First-principles data

Task: estimate the PBE0-D3(BJ)//ωB97X-D3(BJ) result for the dissociation of gaseous Mn(SiH3)(CO)5 into Mn(CO)5 and SiH3 (remark: not checked against measurements).
Answer: BDE at 0 K 2.52 eV

Q: What does RPBE//rev-vdW-DF2 give for Rh(hfac)(CO)2 adsorbed on Rh(111) precovered with 7.6 H per nm² (1.57 nm² cell, hfac: hexafluoroacetylacetonate) (remark: the same calculation in rev-vdW-DF2 missed its lab check on clean surfaces)?
A: The E_ad (negative = bound) is 0.02 eV and the adsorption energy relative to that on the clean surface (positive = destabilized) is 0.42 eV.

Task: estimate the r²SCAN+rVV10 result for CoCp(CO)2 adsorbed on chlorinated rutile TiO2(110), with 2.6 terminal Cl and 2.6 bridging Cl per nm² (coverage 0.87 per nm², intact).
Answer: adsorbate net charge from Bader analysis 0.08 e and E_vac(after adsorption) − E_vac(before adsorption) -0.98 eV

Task: estimate the PBE0-D3(BJ)/SMD//B3LYP-D4 result for the aqueous cleavage of the Al-O bond of [AlF2(H2O)3-OH2]⁺ by water (3 further explicit waters, in pure water, water exchange) (remark: this method missed its lab check; ωB97M-V's barriers on metals are below measured ones).
Answer: ΔG‡ at 25 °C (maximum rise in G from the reactants or any prior minimum) 36.0 kJ/mol and log10 k (Eyring, per bond, k in s⁻¹, 25 °C, pure water) 6.5

Task: estimate the r2SCAN result for a F interstitial in HfC (Fm-3m) (most stable site, F takes a site of C and pushes that atom out, F next to 6 Hf and 1 C, host C displaced off the lattice sites).
Answer: F vibrational energy ħω (lowest of three modes, frozen host lattice) 33 meV, energy quantum of the second-highest of the three localised fluorine vibrations with the host held fixed 33 meV and energy of the highest of the three local vibrational modes of F in a frozen host lattice 42 meV

Task: estimate the LAK ΔSCF on r²SCAN geometries result for an In atom (neighbours O at 2.02, 2.14, 2.23 and 2.36 Å; H at 1.75 Å; nearest metal In at 3.16 Å; 1.75 Å from the defect) at an O vacancy with one H 2.1 Å away (charge -1; as H on metal; the missing O was bonded to 3 In; the metals nearest to the vacant site are In at 1.7 Å, In at 1.8 Å, In at 2.2 Å, In at 3.6 Å and In at 3.9 Å) in non-crystalline In-Zn oxide of metal composition In:Zn = 5:1 (remark: not checked against measurements; a learned potential made the glass; the structure isn't a minimum in HSE06; metals trap two of the electrons, and in HSE06 such forms are almost never as stable as charge +1; without the cell's charged background, about 0.2 eV higher per unit of positive charge).
Answer: indium 3d core-level binding energy minus its mean value in the film without defects 0.03 eV

Q: What does r²SCAN+rVV10 with HSE06 band edges give for an Ir atom occupying a Cd lattice site in ordered Mg0.75Cd0.25Te (P-43m) (an ordered alloy) (remark: spin-orbit coupling matters here, and is left out; less sure for a partly filled d or f shell; a charge may not be stable; the host's gap may be too narrow)?
A: The (+1/+2) thermodynamic transition level above the valence band edge is 0.28 eV and the (+1/+2) thermodynamic transition level below the conduction band edge is 2.47 eV.

Q: What does PBEsol on rescaled r²SCAN geometries (VASP) give for N_Ge at the ISF on the (111) plane in Ge (Fd-3m) (charge +1) (remark: not checked against measurements)?
A: The E_seg at the site nearest the fault plane, negative for binding is -0.018 eV and the E_seg at the near-fault site favoured by r2SCAN but not by this method, negative for binding is -0.012 eV.